formula & symmetry & functional & remark & result \\
\hline
Rh2HfAl & P4/mmm & DFT-r2SCAN & - & 4d-projected local density of states at the Fermi level per eV per rhodium atom 0.40; 5d-projected local density of states at the Fermi level per eV per hafnium atom 0.35; 3p-projected local density of states at the Fermi level per eV per aluminum atom 0.20 \\
BaAlSn3 & I4mm & DFT-r2SCAN & - & reflectivity at 450 nm 63 %; reflectivity at 550 nm 58 %; reflectivity at 633 nm 57 %; reflectivity at 650 nm 58 % \\
Rh2Sr2Sb & C2/c & DFT-r2SCAN & - & hyperbolic bandwidth 0.00 eV; avg. Im ε_inter for λ from 800 to 2500 nm 29 \\
Pd2FrSb & Pmmn & r2SCAN+rVV10 & - & DOS at EF 0.42 per eV per atom \\
CsAs3O8 & C2/c & DFT-HSE06 & - & calculated minimum vertical gap between the valence and conduction bands 4.60 eV; calculated E_gap with SO coupling 4.61 eV \\
Rb3PmSm2S6 & C2/m & DFT-HSE06 & 4f levels left out & calculated E_gap 3.14 eV \\
C14H26N2O8 & C2 & r2SCAN + SOC & - & r2SCAN band gap with spin-orbit coupling 3.32 eV \\
Ti12Bi15SrO48 & P1 & DFT-HSE06 & - & calculated E_gap with SO coupling 0.78 eV \\
Ir4AgB3 & Pmmm & DFT-r2SCAN & - & absorption cross section per unit volume of a small sphere in water from 400 to 700 nm 13 μm²/μm³; absorption cross section per unit volume of a small sphere in water from 700 to 1350 nm 7.1 μm²/μm³ \\
In2Ni4Ca3 & C2/m & DFT-r2SCAN & - & real part of the dielectric function at 633 nm -4.6; imaginary permittivity ε″ at 633 nm 14 \\
CoPd3Zn4 & P4/mmm & DFT-r2SCAN & - & number of 3d electrons per cobalt atom in filled states 7.9; centre of gravity of the occupied Co 3d states with respect to the Fermi energy -2.48 eV; number of 4d electrons per palladium atom in filled states 9.6; centre of gravity of the occupied Pd 4d states with respect to the Fermi energy -3.38 eV; number of 3d electrons per zinc atom in filled states 10; centre of gravity of the occupied Zn 3d states with respect to the Fermi energy -7.54 eV \\
hollandite-type Mn4AgO8 & - & r2SCAN+U & - & resistivity–mean free path product along the worst axis 37.9 ×10⁻¹⁶ Ω m²; spin polarization P of the electric current 100 % \\
Zn2Pd2MgSc2 & C2/m & DFT-r2SCAN & - & 3d-projected local density of states at the Fermi level per eV per scandium atom 1.01; 4d-projected local density of states at the Fermi level per eV per palladium atom 0.11; 3d-projected local density of states at the Fermi level per eV per zinc atom 0.010 \\
Sn4Zn2Sr3 & C2/m & DFT-r2SCAN & - & unscreened plasma frequency 2.10 eV; √⟨v_F²⟩ 4.50 ×10⁵ m/s; product of electrical resistivity ρ and carrier mean free path λ 56.1 ×10⁻¹⁶ Ω m²; minimum plasma energy ħω_p 1.23 eV; largest principal plasma frequency 2.47 eV; product of bulk resistivity and mean free path (ρ0λ) along the optimal axis 41.7 ×10⁻¹⁶ Ω m² \\
Ac4B4Br5 & C2/m & r2SCAN+rVV10 & - & DOS at EF 0.036 per eV per atom \\
PuRa2NaO6 & Fm-3m & r2SCAN shifted to the HSE06 gap & - & absorption threshold for vertical transitions at α = 10 μm⁻¹ 3.58 eV; α_dir(589 nm) 0.00 per μm; theoretical maximum power conversion efficiency of a 0.5 μm thick solar cell from direct absorption 1.3 % \\
Rh9Fe2Cr & P4/mmm & DFT-r2SCAN & - & 3d-projected local density of states at the Fermi level per eV per chromium atom 0.84; 3d-projected local density of states at the Fermi level per eV per iron atom 0.44; 4d-projected local density of states at the Fermi level per eV per rhodium atom 0.80 \\
GaVTaC & P-3m1 & DFT-r2SCAN & - & reflectivity at 450 nm 49 %; reflectivity at 550 nm 46 %; reflectivity at 633 nm 49 %; reflectivity at 650 nm 49 % \\
TiCaSi2O7 & C2 & DFT-r2SCAN & - & abs(CQ) for Ti 20.5 MHz; position of the highest-frequency peak in the titanium NQR spectrum 4.38 MHz; Vzz at the Si nucleus -2.38 ×10²¹ V/m²; (Vxx − Vyy)/Vzz at the Si site 0.86 \\
CaPd3F9 & Cc & DFT-r2SCAN & - & E(VB) − E(VB−1) in the spin channel of the valence-band maximum 0.06 eV \\
LaInSn6 & P4/mmm & DFT-r2SCAN & - & elastic stiffness C11 62.6 GPa; elastic stiffness C12 55.3 GPa; elastic stiffness C13 43.4 GPa; elastic stiffness C33 75.9 GPa; elastic stiffness C44 18.7 GPa; elastic stiffness C66 26.0 GPa \\
CuCdGaS3 & Cm & DFT-r2SCAN & - & ∂Eg/∂p 53.4 meV/GPa; calculated volumetric deformation potential of the energy gap -3.97 eV; calculated aV (lowest direct gap) -3.97 eV; bulk modulus (K) 74.3 GPa \\
TmCoSn & Pnma & DFT-r2SCAN & - & Co-site m_spin magnitude (incl. SOC, excl. 4f moments) 1.55 μ_B \\
PuFeCsS3 & P2_1/m & r2SCAN+rVV10 & - & on-site magnetic moment m_Fe -3.24 μ_B; on-site magnetic moment m_Pu 4.59 μ_B \\
GaAu2BaGe & P4/nmm & DFT-r2SCAN & - & electronic density of states N(EF) with SO coupling 0.44 per eV per atom \\
IrCa2Ge2 & C2/m & DFT-r2SCAN & - & ε2^inter(3 eV) 11; ε2^inter(5 eV) 6.9 \\
Sm2CeNa3S6 & C2/m & DFT-r2SCAN & - & μ_Ce (excl. Sm 4f moments) 0.99 μ_B \\
Pt4Rh3Co2 & C2/m & DFT-r2SCAN & - & ΔEf -0.07 eV/atom \\
C4H10Al3FNO13P3 & P-1 & r2SCAN+rVV10 & - & convex hull distance ΔE_hull 83 meV per atom; cohesive energy of the solid 5.11 eV/atom; density ρ 2.11 g/cm^3 \\
Zn2NiCa2 & C2/m & DFT-r2SCAN & - & ε2^inter(3 eV) 5.8; ε2^inter(5 eV) 2.6 \\
Ga2VNb3C2 & P3m1 & DFT-r2SCAN & - & ΔEf -0.58 eV/atom \\
Ca8Rh2Au3 & Cmmm & DFT-r2SCAN & - & resistivity–mean free path product along the worst axis 42.6 ×10⁻¹⁶ Ω m² \\